- second transition state in the aqueous cleavage of the Si-O bond of Si(OPO(OH)2)(OSiH3)2-OSiH3 (a cluster model of SiO2) by HF2⁻, 3 further explicit waters, etchant at 1 mol/L, associative path; at this point: 2 H transfers: ωB97M-V/SMD//B3LYP-D4 Si-O WBO (bond to leaving group) 0.42, IAO partial charge of the central Si 1.91 e, q_IAO(leaving O) -0.89 e
- the first intermediate in the aqueous cleavage of the Si-O bond of Si(OSiH3)(OH)F-OSiH3 (a cluster model of SiO2) by HF with H3O⁺, 3 further explicit waters, etchant at 1 mol/L, its parts already together, associative path; at this point: adduct: ωB97M-V/SMD//B3LYP-D4 Si-O WBO (bond to leaving group) 0.64, IAO partial charge of the central Si 1.96 e, q_IAO(leaving O) -0.98 e
- first transition state in the aqueous cleavage of the Si-O bond of Si(OH)3-OGa(OH)2(H2O) (a cluster model of a silicate of Ga) by HF, 3 further explicit waters, etchant at 1 mol/L, associative path; at this point: Si-F forms: ωB97M-V/SMD//B3LYP-D4 Si-O WBO (bond to leaving group) 0.78, IAO partial charge of the central Si 1.89 e, q_IAO(leaving O) -1.02 e, Wiberg index for the partially formed Si-F bond 0.26
- first transition state in the aqueous cleavage of the Si-O bond of Si(OH)F2-OSiH3 (a cluster model of SiO2) by F⁻ with NH4⁺, 3 further explicit waters, etchant at 1 mol/L, its parts already together, associative path; at this point: Si-F forms: ωB97M-V/SMD//B3LYP-D4 Si-O WBO (bond to leaving group) 0.74, IAO partial charge of the central Si 2.01 e, q_IAO(leaving O) -1.02 e, Wiberg index for the partially formed Si-F bond 0.19
- SiO₂ cluster model Si(OSiH₃)(OH)₂-OSiH₃ in the intermediate state of its Si–O bond-breaking reaction with H₂PO₄⁻ in water, 3 further explicit waters, etchant at 1 mol/L, associative path; at this point: adduct: ωB97M-V/SMD//B3LYP-D4 Si-O WBO (bond to leaving group) 0.66, IAO partial charge of the central Si 1.86 e, q_IAO(leaving O) -1.02 e
- second TS in the aqueous Si-O bond-breaking reaction between H₂SO₄ and the Si(OH)₃-OSi(OH)₃ cluster model of SiO₂, 3 further explicit waters, etchant at 1 mol/L, its parts already together, associative path; at this point: H transfer: ωB97M-V/SMD//B3LYP-D4 Si-O WBO (bond to leaving group) 0.44, IAO partial charge of the central Si 1.86 e, q_IAO(leaving O) -0.92 e
- the first intermediate in the aqueous cleavage of the Si-O bond of Si(OSi(OH)3)2F-OSi(OH)3 (a cluster model of SiO2) by HF2⁻, 3 further explicit waters, etchant at 1 mol/L, associative path; at this point: adduct: ωB97M-V/SMD//B3LYP-D4 Si-O WBO (bond to leaving group) 0.53, IAO partial charge of the central Si 1.97 e, q_IAO(leaving O) -1.02 e
- fourth transition state in the aqueous cleavage of the Si-O bond of Si(OH)F2-OSiH3 (a cluster model of SiO2) by water (helped by HF), 3 further explicit waters, etchant at 1 mol/L, associative path; at this point: Si-O breaks: ωB97M-V/SMD//B3LYP-D4 Si-O WBO (bond to leaving group) 0.23, IAO partial charge of the central Si 2.01 e, q_IAO(leaving O) -0.88 e
- second intermediate in the aqueous cleavage of the Si-O bond of Si(OH)2-O in the ring Si(OH)2O(Si(OH)2O)3 (a cluster model of SiO2) by acid hydrolysis with H3O⁺, 3 further explicit waters, etchant at 1 mol/L, associative path; at this point: adduct: ωB97M-V/SMD//B3LYP-D4 Si-O WBO (bond to leaving group) 0.38, IAO partial charge of the central Si 1.90 e, q_IAO(leaving O) -0.85 e
- first intermediate in the aqueous cleavage of the Si-O bond of Si(OSiH3)2(CH3)-OSiH3 (a cluster model of a low-k organosilicate) by HF with HCl, 3 further explicit waters, etchant at 1 mol/L, its parts already together, associative path; at this point: adduct: ωB97M-V/SMD//B3LYP-D4 Si-O WBO (bond to leaving group) 0.66, IAO partial charge of the central Si 1.82 e, q_IAO(leaving O) -0.98 e, WBI(Si–F, new bond) 0.52
- first intermediate in the aqueous cleavage of the Si-O bond of SiF3-OSiH3 (a cluster model of SiO2) by HF with H3PO4, 3 further explicit waters, etchant at 1 mol/L, its parts already together, associative path; at this point: adduct: ωB97M-V/SMD//B3LYP-D4 Si-O WBO (bond to leaving group) 0.67, IAO partial charge of the central Si 2.05 e, q_IAO(leaving O) -1.00 e
- third transition state in the aqueous cleavage of the Si-O bond of SiF2-O in the ring SiF2O(SiH2O)3 (a cluster model of SiO2) by HF2⁻, 3 further explicit waters, etchant at 1 mol/L, associative path; at this point: H transfer: ωB97M-V/SMD//B3LYP-D4 Si-O WBO (bond to leaving group) 0.42, IAO partial charge of the central Si 1.95 e, q_IAO(leaving O) -0.90 e